amorphous InGaZnO4 of low density (5.53 g/cm³), Ga atom (bonded to 5 O; 2.44 Å from the defect) at interstitial H (charge +1; as a hydroxyl; nearest metals Zn at 2.4 Å, Zn at 2.4 Å, Zn at 2.4 Å, Ga at 2.4 Å and In at 2.7 Å); HSE06 on r2SCAN geometries (remark: such values missed their lab check; a learned potential made the glass); C_Q(⁷¹Ga) 19.3 MHz
a-SiO2 (4.1 OH/nm²), reaction O-H* + HfCl4 → O-HfCl3* + HCl at a full inhibitor layer of dichlorodimethylsilane (bound by SiMe2Cl2 + H* → SiC2H6Cl* + HCl; 2.8 per nm²), cell footprint 1.45 nm², gas pressure set to 10 Pa; transition-state theory on optB88-vdW//r2SCAN+rVV10 (remark: not checked against measurements; one patch of a glass that a learned potential made; the slab has a lower form; with estimated vibrations); Arrhenius activation energy at 250 °C, relative to the adsorbed state 0.70 eV; log10 of the rate constant from the adsorbed state in s⁻¹ at 250 °C 6.4; log10(k_rev/s⁻¹) at 250 °C 9.7; Arrhenius activation energy for product desorption into the gas phase at 250 °C 0.37 eV; log10 of the rate coefficient for desorption of the gaseous product in s⁻¹ at 250 °C 12.0; log10 of the reactive uptake coefficient at 250 °C -5.4